DFT-r2SCAN gives ScCo2Ga [Cmcm] (on the lattice of ScPt2Ga) a magnetic moment of 0.55 μ_B/atom. In the lab, unstrained ScCo2Ga (Fm-3m) shows a saturation moment per atom of 0.125 μB (at 4.2 or 5 K).
DFT-r2SCAN gives BaTi2O5 [Pnma] (-0.8% uniaxial strain along [010]) a maximum first-shell Ba–neighbour separation r_max of 3.082 angstrom and a mean ε_trans of 0.345 %.
PET-OMat-S (machine-learned potential) predicts that cubic Ni6Ti2B [Fm-3m] (remark: without LO-TO splitting) has a maximum zone-center phonon frequency (no LO-TO splitting) of 629 cm-1.
HISS gives monoclinic PbNiNa2O4 [P2/m] a CBM effective mass of 0.38 m₀.
r²SCAN+SOC predicts that tetragonal Zn2Au2Sr [P4/nmm] has a volume per atom of 21.1 Å³/atom.
PET-OMAD-S (machine-learned potential) predicts that hexagonal SnZnTa4C2 [P-6m2] has a G_VRH of 74.54 GPa, an E_Hill of 195.7 GPa, an elastic tensor component C11 of 268.8 GPa, an elastic tensor component C12 of 114.8 GPa, an elastic tensor component C13 of 137.9 GPa and an elastic tensor component C33 of 249.2 GPa.
rMS-RPBEl gives LiMnC2O6 [R-3] a magnetic moment of 0.40 μ_B/atom.
PET-OMat-S (machine-learned potential) gives monoclinic Al4AgMgBa2 [C2/m] (uniaxial [010] strain of -1.6%) a total energy per atom referenced to zero strain of 1.213 meV atom⁻¹ and a tension-positive uniaxial stress of -0.821 GPa.